Computed values

Task: estimate the r2SCAN+rVV10 result for magnesium- and silicon-codoped wurtzite AlN, with 16.7% and 16.7% of cation sites occupied, respectively (biaxially strained (+2%) (0001) film, single Al₃₂Mg₈Si₈N₄₈ SQS, coherent polarization reversal through the layered hexagonal phase) (remark: not checked against measurements).
Answer: ferroelectric switching barrier 298.9 meV per formula unit, energy of the polarization-reversed state with respect to the starting state, for a fixed dopant arrangement 1.1 meV per formula unit and ferroelectric polarization Ps along c, half of the total reversal 2P_s 125.1 μC cm⁻²

Task: estimate the HSE06 on r2SCAN+rVV10 geometries result for beryllium- and germanium-codoped wurtzite GaN, with 4.17% and 4.17% of cation sites occupied, respectively (stress-free, single Ga₄₄Be₂Ge₂N₄₈ special quasirandom structure, collective polarization reversal through the hexagonal-BN-like intermediate) (remark: not checked against measurements).
Answer: ferroelectric switching barrier 478.7 meV per formula unit